First-principles data

AgMnF4·4H2O in P21/m, no. 11
functional: r2SCAN+U+rVV10
E<sub>form</sub>: -1.5 eV per atom

Sr5GeSi2 in I4/mcm
functional: r²SCAN
E<sub>form</sub>: -0.6 eV per atom

La<sub>5</sub>PdAu<sub>2</sub> in #55
functional: r²SCAN
E<sub>form</sub>: -0.6 eV per atom

C<sub>9</sub>H<sub>10</sub>N<sub>4</sub>S<sub>2</sub> in #2
functional: r2SCAN+rVV10
E<sub>form</sub>: 0.0 eV per atom

Pd5As in C2/m
functional: r²SCAN
E<sub>form</sub>: -0.3 eV per atom

BaPd<sub>5</sub>Ga<sub>2</sub> in #71
functional: r²SCAN
E<sub>form</sub>: -0.7 eV per atom

Ba<sub>2</sub>AgIn<sub>2</sub> in #12
functional: r²SCAN
E<sub>form</sub>: -0.5 eV per atom

Ti<sub>2</sub>MnAu in #123
functional: r²SCAN
E<sub>form</sub>: -0.3 eV per atom

CaZnGa in P63/mmc
functional: r²SCAN
E<sub>form</sub>: -0.5 eV per atom

ZrFe<sub>5</sub>Ga<sub>7</sub> in #44
functional: r²SCAN
E<sub>form</sub>: -0.2 eV per atom

Y6SiAs2S3 in C2/m
functional: r²SCAN
E<sub>form</sub>: -1.9 eV per atom

Mg2Pd3Pt4 in C2/m
functional: r²SCAN
E<sub>form</sub>: -0.5 eV per atom

Ni(PF<sub>6</sub>)<sub>2</sub> in #2
functional: r2SCAN+U+rVV10
E<sub>form</sub>: -2.7 eV per atom

CaMgCu<sub>2</sub> in #166
functional: r²SCAN
E<sub>form</sub>: -0.1 eV per atom

La<sub>2</sub>CuRuO<sub>6</sub> in #2
functional: r2SCAN+U
E<sub>form</sub>: -2.5 eV per atom

Cs5LiAs2 in P63/mmc
functional: r2SCAN+rVV10
E<sub>form</sub>: -0.5 eV per atom

Ca<sub>5</sub>Sb<sub>2</sub> in #15
functional: r2SCAN+rVV10
E<sub>form</sub>: -0.8 eV per atom

SrAgCuSe<sub>2</sub> in #12
functional: r²SCAN
E<sub>form</sub>: -0.9 eV per atom

BiCuNpO<sub>6</sub> in #9
functional: r2SCAN+U
E<sub>form</sub>: -1.9 eV per atom

Mn<sub>5</sub>Nb(PO<sub>4</sub>)<sub>6</sub> in #1
functional: r2SCAN+U
E<sub>form</sub>: -2.4 eV per atom

Rb4CoO4 in P-1
functional: r2SCAN+U
E<sub>form</sub>: -1.4 eV per atom

LaNiAuAl<sub>2</sub> in #129
functional: r²SCAN
E<sub>form</sub>: -0.7 eV per atom

NbCoZn<sub>2</sub> in #216
functional: r²SCAN
E<sub>form</sub>: -0.1 eV per atom

RbBeScO<sub>3</sub> in #11
functional: r²SCAN
E<sub>form</sub>: -2.9 eV per atom